DFT results

[r2SCAN+rVV10] RuNbTe (space group R-3m): B0 = 57 GPa
[DFT-r2SCAN] ZnMg₂Ba₅ (space group Pbam): B0 = 14 GPa